According to r²SCAN, CaAl₃GeS₅ (P3̄m1) (remark: the crystal is unstable) has a ΔE_rxn for S(s) loss of 1.93 eV per S atom.
At the r²SCAN level, ZrIrP (F4̄3m) shows a calculated band gap Eg of 1.2 eV.
At the r2SCAN+U level, Li₂ZnF₄ (Cmmm) (spin polarization neglected) shows a mass density of 3.56 g/cm3.
According to GGA-PBE, Ca₂Pd₂Zn (Immm) has a net spin moment of 0.0 μB/atom.
At the HSE level, Li₄Mo₃O₁₁ (C2) shows a calculated band gap Eg of 5.0 eV.
At the r²SCAN level, Sc₄Co₇Ge₆ (Im3̄m) shows a calculated band gap Eg of 0.0 eV.
According to r²SCAN, FeCo2Ge2 (P-6m2) has a maximum local moment m_max of 2.09 μ_B, a μ0M of 0.92 T, a Fermi-level spin polarization magnitude of 62 % and a magnetic energy difference ΔE = E_other − EFM (lowest-energy other order) of 6.3 meV per magnetic atom.
According to r²SCAN, LaPdBiSb (P4/nmm) has a bulk modulus K of 65 GPa.
According to r²SCAN, Li₇Ge₂AsO₁₀ (C2/m) has a net spin moment of 0.0 μB/atom.
At the r2SCAN, on the structure from HSE06, of the electrons alone, at long wavelengths level, Cu3PS4 (Pmn21) shows a n_r2SCAN of 2.862 and a Δn (r2SCAN) of 0.075.
At the r2SCAN+rVV10 level, NH₄Cl (P4̄3m) shows a formation energy from the elements of -0.7 eV/atom. Measurements on NH4Cl (cubic, Pm-3m) find a formation enthalpy of -315.4 kJ/mol (293 K).
According to r²SCAN, Mn4O(CN2)3 (C2) has a maximum local moment m_max of 4.13 μ_B, a μ0M of 0.00 T and a magnetic energy difference ΔE = E_other − EFM (lowest-energy other order) of -136 meV per magnetic atom.
According to r²SCAN, Mo₂Mn₃Al (P6₃/mmc) (remark: the magnetic order is undecided) has a maximum local moment m_max of 2.78 μ_B, a μ0M of 0.00 T, a Fermi-level spin polarization magnitude of 0.0 % and a magnetic energy difference ΔE = E_other − EFM (lowest-energy other order) of -182 meV per magnetic atom.
According to HSE, Rb₂Sr(O₂)₂ (I4̄2d) has a calculated lowest direct bandgap of 4.26 eV.
At the r2SCAN+U level, low-temperature 4H-SrMnO₃ shows a mass density of 5.42 g/cm3 and an E_compound − E_competing phases of -42 meV per atom.
According to r2SCAN+rVV10, Ba(OH)₂·H₂O (Pm) has a mass density of 4.19 g/cm3, an E_compound − E_competing phases of 40 meV per atom and an E_coh per atom of 4.13 eV/atom. Measurements on Ba(OH)2(H2O) (phase not stated) find a density of 3.743 g/cm³ (298 K).
According to GGA-PBE, V₂O₅ (I2₁3) has a mass density of 1.51 g/cm3, an E_compound − E_competing phases of -43 meV per atom and an E_coh per atom of 6.08 eV/atom. As measured, V2O5 (orthorhombic, Pmmn) has a cohesive energy of 3802 kJ/mol (atomization energy at 0 K). As measured, V2O5 (shcherbinaite, Pmmn) has a density of 3.36 g/cm³ (synthetic).
At the r2SCANh level, CsLaTa2O7 (P4/mmm) shows a cell volume per atom of 16 Å³/atom.
At the r2SCAN+U level, K₃Mg₂Cr₂F₁₂ (C2/c) shows a mass density of 3.24 g/cm3, an E_compound − E_competing phases of 17 meV per atom and a D(EF) of 0.09 per eV per atom.
At the r²SCAN level, NaMgI3 (R-3) shows a cell volume per atom of 35 Å³/atom.
According to r2SCAN+U, RaFeO₃ (R3̄m) has a formation energy from the elements of -2.1 eV/atom.
According to r2SCAN+U, NaBeCrF₅ (C2/c) has a mass density of 3.08 g/cm3 and an E_compound − E_competing phases of 19 meV per atom.
According to HSEsol, Cs₂SrCl₄ (I4/mmm) has a cell volume per atom of 38 Å³/atom.
At the HSEsol level, LuInN₂ (Pmc2₁) shows a net spin moment of 0.0 μB/atom.